First-principles data

r2SCAN+rVV10 with HSE06 band edges predicts that interstitial Li in 2H-MoS2 (P63/mmc) (in the growth that favours it most, with chemical potentials relative to the elements of -1.65 eV for Li) (remark: a lower state may be missing; not checked against measurements) has a formation energy with Fermi level at valence band top (charge +1) of -0.29 eV and a formation energy with Fermi level in mid gap of 0.45 eV.
transition-state theory with Eckart tunneling on r2SCAN-D4//ωB97X-D3(BJ) gives NbF5 + Si2Cl6 → Nb(SiCl3)F4 + SiCl3F (silylation, gas phase) (remark: not checked against measurements) a log10 of the rate constant in cm³ molecule⁻¹ s⁻¹ (100 °C, high-pressure limit) of -32.7, a log10 of the rate constant in cm³ molecule⁻¹ s⁻¹ (200 °C, high-pressure limit) of -29.0, a log10 of the rate constant in cm³ molecule⁻¹ s⁻¹ (300 °C, high-pressure limit) of -26.6 and a log10 of the rate constant in cm³ molecule⁻¹ s⁻¹ (400 °C, high-pressure limit) of -24.8.